{"formula": "Cu(NH3)(H2O)5³⁺ (aq)", "case": "octahedral, spin multiplicity 3", "xc": "B3LYP-D4/C-PCM with no outer waters", "Cu–N(NH3) distance [angstrom]": 2.031, "shortest Cu–O_w bond distance [angstrom]": 2.002, "largest Cu–O_w bond distance [angstrom]": 2.046}